Calculated properties

crystal & symmetry & theory & electronic permittivity & refractive index & birefringence & reflectance below the gap & electronic polarisability [Å³ per formula unit] \\
\hline
BaGaAlTe₄ & P4/nbm & HSE06 & 6.68 & 2.59 & 0.282 & 0.196 & 38.1 \\